Simulation summary

| compound | symmetry | system | method | remark | result |
|---|---|---|---|---|---|
| PtAl2 | Fm-3m | free-standing 0.63 nm thick (110) film, 3 atomic layers | r2SCAN | - | optimized spacing between layers 1 and 2, counted from the top surface 1.987 Å; optimized spacing between layers 2 and 3, counted from the top surface 1.987 Å |
| Ru | P6₃/mmc | unsupported (101̄0) film with a thickness of 1.17 nm, made, 10-layer slab, Ru-terminated on both sides with an as-cut outer interlayer spacing of 0.78 Å, ordered H adlayer on the top surface at 8.7 atoms/nm² | r2SCAN | magnetic here, unlike the bulk, perhaps spuriously | optimized spacing between layers 1 and 2, counted from the top surface 0.740 Å; optimized spacing between layers 2 and 3, counted from the top surface 1.551 Å; optimized spacing between layers 3 and 4, counted from the top surface 0.752 Å |